{"compound": "HfCoPt2", "space_group": "I4/mmm", "system": "(100) surface, 5.8 Å film", "method": "PBEsol", "total magnetic moment per atom [μB/atom]": 0.34}
{"compound": "WTa₂", "system": "(110) thin film, about 9 Å thick ({611} on the underlying cubic axes), with Mn for the outermost W", "method": "PBEsol", "total magnetic moment per atom [μB/atom]": 0.30}
{"compound": "Sr2FeNbO6", "space_group": "P21/c", "system": "(010) surface, 11.1 Å film", "method": "GAM", "remark": "not the ground state", "total magnetic moment per atom [μB/atom]": 0.50}
{"compound": "RhZnF₆ (10-10)", "space_group": "R-3, No. 148", "system": "5.8 Å film", "method": "HSE06", "total magnetic moment per atom [μB/atom]": 0.12}
{"compound": "GaNiTlF₆ (11-20)", "space_group": "P312, No. 149", "system": "5.2 Å film", "method": "r2SCAN", "total magnetic moment per atom [μB/atom]": 0.22}
{"compound": "PbSnZnRh₄Fe", "space_group": "I-4m2, No. 119", "method": "BEEF-vdW", "total magnetic moment per atom [μB/atom]": 0.49}
{"compound": "NiPt₂Mg", "space_group": "I4/mmm, No. 139", "method": "r2SCAN", "total magnetic moment per atom [μB/atom]": 0.34}
{"compound": "Pt5NiCu4", "space_group": "P4/mmm", "system": "(110) surface, 7.7 Å film", "method": "r2SCAN", "total magnetic moment per atom [μB/atom]": 0.17}
{"compound": "VPd2Au", "space_group": "R3m", "system": "(11-20) surface, 5.5 Å film", "method": "PBEsol", "total magnetic moment per atom [μB/atom]": 0.08}
{"compound": "CoIr (10-11)", "space_group": "R-3m, No. 166", "system": "4.5 Å film", "method": "PBEsol", "total magnetic moment per atom [μB/atom]": 1.05}
{"compound": "Al₄CoGd₂Ge₂ (001)", "space_group": "I4/mmm, No. 139", "system": "9.7 Å film", "method": "r2SCAN", "total magnetic moment per atom [μB/atom]": 1.63}
{"compound": "RuNa₅O₄", "space_group": "C2/m, No. 12", "method": "SCAN+rVV10", "total magnetic moment per atom [μB/atom]": 0.30}